- RhAl [Pm-3m], Fe migration by the vacancy mechanism, on Rh's site, paired with a vacancy of Rh: r²SCAN Bader charge of Fe (at the transition state) 0.09 e, magnetic moment of Fe (at the transition state) 2.96 μB, relaxation volume (at the transition state) 0.8 Å³, shortest Fe-Al distance (at the transition state) 2.46 Å, shortest Fe-Rh distance (at the transition state) 2.57 Å
- hafnium carbide [Fm3̄m], point defect Fe(C): r²SCAN Bader charge of Fe -0.76 e, magnetic moment of Fe 2.46 μB, relaxation volume 12.0 Å³, shortest Fe-Hf distance 2.52 Å
- extra Fe atom in FSG dielectric (SiOF) (7% F), charge state q = +1, lowest-energy site per supercell, averaged over supercells: r²SCAN (remark: the glass is a bond-switching model) Bader charge of Fe 0.84 e, net spin moment 3 μB
- RuSi [Pm-3m], Fe migration by the vacancy mechanism, on Si's site, paired with a vacancy of Si: r²SCAN Bader charge of Fe (in the lowest state) 0.70 e, magnetic moment of Fe (in the lowest state) 3.22 μB, relaxation volume (in the lowest state) -5.2 Å³, shortest Fe-Ru distance (in the lowest state) 2.55 Å, shortest Fe-Si distance (in the lowest state) 2.87 Å
- zirconium diboride [P6/mmm], vacancy-assisted iron migration, substituting for Zr, as a complex with a vacant Zr site: r²SCAN Bader charge of Fe (at the transition state) 0.54 e, magnetic moment of Fe (at the transition state) 2.82 μB, relaxation volume (at the transition state) -2.1 Å³, shortest Fe-B distance (at the transition state) 2.29 Å, shortest Fe-Zr distance (at the transition state) 2.61 Å